Ga5AlP4As2 (Cm, monoclinic), neutral vacant Ga site (next to 1 As and 3 P), 36-atom cell by r2SCAN -> theoretical largest energy gap near the Fermi level 1.624 eV, theoretical energy gap between occupied and unoccupied states 0.000 eV
Cu2PS4 (I-42m), As substituting for P, 1 in 8 by PBEsol -> ΔE_sub 1.0 eV
Ag2SnAsSe4 (P1) by r²SCAN+D3(BJ)-ATM (remark: doubtful: the cell's symmetry or starting geometry may have kept it from a lower structure) -> electronic density of states near the Fermi level (within about 0.4 eV) 0.378 states/eV per atom
Sn2As2Te5 (P-3m1, trigonal), P atom occupying an As lattice site, 7.14% P by r²SCAN+rVV10 -> average of the 6 shortest interatomic distances from the doping site 2.900 Å
LaIr2SnGe (Cmme, orthorhombic) by PBEsol -> electronic density of states near the Fermi level (within about 0.4 eV) 0.583 states/eV per atom
Ta3SiGe4 (P-43m, cubic) by LDA (remark: doubtful: it includes the strain energy of another functional's geometry) -> ΔH_mix relative to SiGe (F-43m) and TaGe (F-43m) 98.32 meV atom⁻¹
Li4LaSb3O8 (I4mm, tetragonal) by HSE06 -> crystallographic density D_x 4.965 g/cc, mean NN distance 2.034 Å, lattice parameter a 4.784 Å, cell length c 19.28 Å, average distance from La to the nearest atom 2.147 Å, average distance from Sb to the nearest atom 1.911 Å
MoCr4Pt (F-43m) by PBEsol -> electronic density of states near the Fermi level (within about 0.4 eV) 0.935 states/eV per atom